Calculated properties

Sc5Ru4Rh (space group #123), (110) face, 4.5 Å thick film by r²SCAN => surface energy 1.92 J m-2
CuIn2Se3Cl (space group #8), (010) face, 8.2 Å thick film by r2SCAN+D3(BJ)-ATM (remark: doubtful: it includes the strain energy of another functional's geometry) => surface energy 0.54 J m-2
ScAgTe2 (space group #113), (001) face, 13.7 Å thick film by GGA-PBEsol => surface energy 0.30 J m-2
CaPt3P (space group #107), (100) face, 8.0 Å thick film by GGA-PBEsol => surface energy 1.33 J m-2